DFT results

AcBr$_{2}$I (space group Cmcm) / HSE06 / electron effective mass m*: 0.62 mₑ
Rb$_{2}$AuCl (space group R$\bar{3}$m) / PBEsol / theoretical largest eigenvalue gap in the neighborhood of the Fermi level: 2.674 eV / theoretical energy gap between occupied and unoccupied states: 2.674 eV
SrMgAu (space group Pnma) / OFR2 / density of states N(E) averaged over approximately E$_{F}$ ± 0.4 eV: 0.542 states/eV per atom
Sr$_{4}$TiRuO$_{8}$ (space group Cmmm) / PBEsol (remark: doubtful: two programs disagree under PBEsol) / largest local spin magnetic moment μ$_{spin}$: 1.009 μB
PbCdSn$_{2}$Te$_{2}$Se$_{2}$ (space group Pmmm) / PET-OMat-S (machine-learned potential) / highest Γ-point phonon frequency of the simulation cell: 129.3 cm-1
In$_{7}$P$_{4}$As$_{2}$Sb (space group Imm2), $\mathrm{Mg_{In}}$ center (site 6 of 7), 1 out of 14 / SCAN+rVV10 (remark: doubtful: it includes the strain energy of another functional's geometry) / energy of substitution: -0.13 eV
LaScNiP$_{2}$ (space group P6$_{3}$mc), (10$\bar{1}$0)-oriented surface, 3.5-Å-thick slab / HSE06 / IP: 2.86 eV
Ca$_{3}$Mg$_{2}$Ag (space group P4/mmm), $\mathrm{Zn_{Mg}}$ center, 1 out of 8 / vdW-DF-cx / density of states N(E) averaged over approximately E$_{F}$ ± 0.4 eV: 0.752 states/eV per atom